crystal, space group, case, method, remark, result
TaPd3, Pmmn, -, MS-PBEl, -, DOS within ~0.2 eV of EF 0.514 states/eV per atom
Sc5GaTe4, I4/m, "(110) surface, 12.9 Å film", hybrid DFT (HSE06), -, DOS within ~0.2 eV of EF 0.426 states/eV per atom
orthorhombic ScHf2NiCu2Al3, No. 38, "(010) face, thickness t = 11.1 Å", DFT (r2SCAN), -, DOS within ~0.2 eV of EF 0.639 states/eV per atom
tetragonal LuPb2, No. 139, "(101) face, thickness t = 14.5 Å", MS-B86bl, -, DOS within ~0.2 eV of EF 0.740 states/eV per atom
La6CO5, C2/m, "(010) surface, 16.4 Å film", HISS, -, DOS within ~0.2 eV of EF 0.391 states/eV per atom
hexagonal HfRhAs, No. 189, -, hybrid DFT (HSE06), -, DOS within ~0.2 eV of EF 0.275 states/eV per atom
CoAuSn4, -, "(10-10)-oriented film, approximately 8 Å thick, {211} in cubic notation", hybrid DFT (HSE06), -, DOS within ~0.2 eV of EF 0.452 states/eV per atom
tetragonal Hf5Te4, No. 87, "(101) face, thickness t = 14.1 Å", DFT (r2SCAN), -, DOS within ~0.2 eV of EF 0.602 states/eV per atom
rhombohedral La4AgZn2Al, No. 166, "(10-10) face, thickness t = 7.6 Å", r²SCAN+SOC, -, DOS within ~0.2 eV of EF 1.058 states/eV per atom
rhombohedral Ba2Rh2Zn, No. 166, "(11-20) face, thickness t = 8.9 Å", DFT (PBEsol), -, DOS within ~0.2 eV of EF 0.656 states/eV per atom
tetragonal YPd2Zn4, No. 136, "(100) face, thickness t = 3.7 Å", hybrid DFT (HSE06), doubtful, DOS within ~0.2 eV of EF 0.492 states/eV per atom
MgScPt, P-62m, "(10-10) surface, 6.1 Å film", DFT (r2SCAN), -, DOS within ~0.2 eV of EF 0.764 states/eV per atom
monoclinic SrRhBi, No. 11, -, r²SCAN+SOC, -, DOS within ~0.2 eV of EF 0.514 states/eV per atom
Heusler ZrNi2Ga, No. 225, "(110) face, thickness t = 4.3 Å", hybrid DFT (HSE06), -, DOS within ~0.2 eV of EF 0.815 states/eV per atom
hexagonal CrAl3, No. 194, "(0001) face, thickness t = 9.1 Å", DFT (LDA), -, DOS within ~0.2 eV of EF 0.499 states/eV per atom; spin polarisation of the electronic states near the Fermi level 1.36 %; maximum atom-resolved spin moment 1.995 μ_B
LaPt, -, "(110)-oriented film, ~13 Å thick, outermost La replaced by Sc", DFT (PBEsol), -, DOS within ~0.2 eV of EF 0.575 states/eV per atom